{"compound": "gas-phase abstraction MoO2(acac)2 + H → MoO2(CH3C(O)CHC(CH2)O)(acac) + H2", "system": "acac: acetylacetonate", "method": "PW6B95-D3(BJ)//ωB97X-D3(BJ)", "remark": "the same calculation in ωB97M-V missed its lab check on activation energies", "enthalpic barrier at 298 K from infinitely separated reactants along the doublet reaction path [kJ/mol]": 17.1}
{"compound": "gas-phase abstraction Cu(acac)2 + OH → Cu(CH3C(O)CHC(CH2)O)(acac) + H2O", "system": "acac: acetylacetonate", "method": "r2SCAN-D4//ωB97X-D3(BJ)", "remark": "the same calculation in ωB97M-V missed its lab check on activation energies", "enthalpy of activation at 298 K (triplet pathway, from separated reactants) [kJ/mol]": -35.2}
{"compound": "gas-phase reaction CoCp2 + H2O → CoCp(OH) + CpH", "method": "CCSD(T)//PBE0-D3(BJ)", "remark": "not checked against measurements; the saddle lies below the separated products; a ground state's spin is unsure; a large T1 diagnostic; the products need a change of spin; the barrier from the reactants' complex may be much higher", "ΔH^‡ at 298 K for one step, referenced to isolated reactants [kJ/mol]": 147.5}
{"compound": "the gas-phase reaction MoOBr3 + NH3 → MoOBr2(NH2) + HBr", "method": "r2SCAN-D4//PBE0-D3(BJ)", "remark": "not checked against measurements; the saddle lies below the separated products; the barrier from the reactants' complex may be much higher", "ΔH^‡ at 298 K for one step, referenced to isolated reactants [kJ/mol]": 48.1}
{"compound": "gas-phase reaction Lu(OMe)3 → LuH(OMe)2 + HCHO", "method": "r2SCAN-D4//PBE0-D3(BJ)", "remark": "not checked against measurements; the saddle lies below the separated products", "single-step barrier height in enthalpy at 298 K [kJ/mol]": 166.2}
{"compound": "Mo(CO)5 + CH4 → MoH(CH3)(CO)5 (gas phase, oxidative addition)", "method": "PBE0-D3(BJ)//ωB97X-D3(BJ)", "remark": "the same calculation in ωB97M-V missed its lab check on activation energies", "enthalpy barrier at 298 K with respect to the free reactants on the singlet potential energy surface [kJ/mol]": 106.2}
{"compound": "CuI + H2 → CuH2I (gas phase, oxidative addition)", "method": "PW6B95-D3(BJ)//ωB97X-D3(BJ)", "remark": "the same calculation in ωB97M-V missed its lab check on activation energies", "enthalpy of activation at 298 K (triplet pathway, from separated reactants) [kJ/mol]": 314.9}
{"compound": "gas-phase reaction W(NEtMe)6 + H2O → W(NEtMe)5(OH) + HNEtMe", "method": "PBE0-D3(BJ)", "remark": "not checked against measurements; the barrier from the reactants' complex may be much higher", "ΔH^‡ at 298 K for one step, referenced to isolated reactants [kJ/mol]": 183.5, "activation entropy at 298 K and 1 bar for a single step, relative to separated reactants [J/(mol K)]": -184}
{"compound": "gas-phase reaction Si(NMe2)3(NEtMe) → Si(NHMe)(NMe2)3 + C2H4", "method": "ωB97M-V//PBE0-D3(BJ)", "remark": "not checked against measurements", "single-step barrier height in enthalpy at 298 K [kJ/mol]": 282.9, "single-step barrier height in Gibbs free energy at 298 K and 1 bar [kJ/mol]": 285, "single-step barrier height in Gibbs free energy at 500 K and 1 bar [kJ/mol]": 286, "single-step barrier height in Gibbs free energy at 700 K and 1 bar [kJ/mol]": 287}
{"compound": "gas-phase reaction Ta(iPr)Cl4 → TaHCl4 + propene", "method": "CCSD(T)//PBE0-D3(BJ)", "remark": "not checked against measurements; the saddle lies below the separated products", "single-step barrier height in enthalpy at 298 K [kJ/mol]": 97.6}
{"compound": "the gas-phase reaction Ge(OMe)4 + HF → GeF(OMe)3 + MeOH", "method": "ωB97M-V//PBE0-D3(BJ)", "remark": "not checked against measurements; the barrier from the reactants' complex may be much higher", "ΔH^‡ at 298 K for one step, referenced to isolated reactants [kJ/mol]": 18.7, "ΔG^‡ at 298 K, 1 bar for one step, referenced to isolated reactants [kJ/mol]": 64, "ΔG^‡ at 500 K, 1 bar for one step, referenced to isolated reactants [kJ/mol]": 95, "ΔG^‡ at 700 K, 1 bar for one step, referenced to isolated reactants [kJ/mol]": 124}
{"compound": "gas-phase reaction CoHI → Co + HI", "method": "r2SCAN-D4//ωB97M-V", "remark": "not checked against measurements; the saddle lies below the separated products; spin-orbit coupling is treated only roughly", "single-step barrier height in enthalpy at 298 K [kJ/mol]": 188.1}
{"compound": "gas-phase reaction TiCp2Cl2 + H2 → TiCp2HCl + HCl", "method": "PBE0-D3(BJ)", "remark": "not checked against measurements", "ΔH^‡ at 298 K for one step, referenced to isolated reactants [kJ/mol]": 121.1, "activation entropy at 298 K and 1 bar for a single step, relative to separated reactants [J/(mol K)]": -119}
{"compound": "gas-phase reaction Zr(OMe)3(OEt) → Zr(OH)(OMe)3 + C2H4", "method": "ωB97M(2)//PBE0-D3(BJ)", "remark": "not checked against measurements", "single-step barrier height in enthalpy at 298 K [kJ/mol]": 276.2}
{"compound": "the gas-phase reaction InH2(NEt2) → InH + HNEt2", "method": "PBE0-D3(BJ)", "remark": "not checked against measurements", "single-step barrier height in enthalpy at 298 K [kJ/mol]": 180.6, "ΔS‡ (298 K, 1 bar), one step [J/(mol K)]": -1}
{"compound": "gas-phase reaction SnI4 + H2O → SnI3(OH) + HI", "method": "r2SCAN-D4//PBE0-D3(BJ)", "remark": "not checked against measurements; the saddle lies below the separated products; the barrier from the reactants' complex may be much higher", "ΔH^‡ at 298 K for one step, referenced to isolated reactants [kJ/mol]": 73.5}
{"compound": "BBr3 + HCOOH → BBr2OCHO + HBr (gas-phase protonolysis)", "method": "r2SCAN-D4//ωB97X-D3(BJ)", "remark": "the same calculation in ωB97M-V missed its lab check on activation energies; the saddle lies below the separated products", "enthalpy barrier at 298 K with respect to the free reactants on the singlet potential energy surface [kJ/mol]": -25.3}
{"compound": "gas-phase reaction InEt2(hmds) → InHEt(hmds) + C2H4", "system": "hmds: bis(trimethylsilyl)amido", "method": "CCSD(T)//PBE0-D3(BJ)", "remark": "not checked against measurements", "single-step barrier height in enthalpy at 298 K [kJ/mol]": 178.4}
{"compound": "the gas-phase reaction Ru(CH2CHCH2)2(cod) → RuH(CH2CHCH2)(cod) + CH2CCH2", "system": "cod: 1,5-cyclooctadiene", "method": "rev-vdW-DF2//ωB97M-V", "remark": "the same calculation in ωB97M-V missed its lab check on main-group barriers; the saddle lies below the separated products; a bond opens before this saddle, over an unknown barrier", "activation enthalpy of an individual reaction step at 298 K [kJ/mol]": 128.0}
{"compound": "gas-phase reaction BiCl3 + H2O → BiCl2(OH) + HCl", "method": "CCSD(T)//PBE0-D3(BJ)", "remark": "not checked against measurements; the saddle lies below the separated products; the barrier from the reactants' complex may be much higher", "ΔH^‡ at 298 K for one step, referenced to isolated reactants [kJ/mol]": 38.8}
{"compound": "the gas-phase reaction Rh(MeCp)(chd) → Rh(cyclo[CH2CHCHCHCHCH]) + MeCpH", "system": "MeCpH: 1-methylcyclopentadiene, chd: 1,3-cyclohexadiene", "method": "rev-vdW-DF2//PBE0-D3(BJ)", "remark": "the same calculation in ωB97M-V missed its lab check on main-group barriers; the saddle lies below the separated products", "activation enthalpy of an individual reaction step at 298 K [kJ/mol]": 243.3}
{"compound": "gas-phase reaction MoOF4 + NH3 → MoOF3(NH2) + HF", "method": "ωB97M(2)//PBE0-D3(BJ)", "remark": "not checked against measurements; the barrier from the reactants' complex may be much higher", "ΔH^‡ at 298 K for one step, referenced to isolated reactants [kJ/mol]": 75.7}
{"compound": "gas-phase reaction AsH2(hmds) → AsH + SiMe3(NHSiMe3)", "system": "hmds: bis(trimethylsilyl)amido", "method": "ωB97M(2)//PBE0-D3(BJ)", "remark": "not checked against measurements; the products need a change of spin", "single-step barrier height in enthalpy at 298 K [kJ/mol]": 184.3}
{"compound": "gas-phase oxygen atom transfer (OAT) reaction of MoO2F2 with CO forming MoOF2 and CO2", "method": "PW6B95-D3(BJ)//ωB97X-D3(BJ)", "remark": "the same calculation in ωB97M-V missed its lab check on activation energies", "enthalpy barrier at 298 K with respect to the free reactants on the singlet potential energy surface [kJ/mol]": 107.6}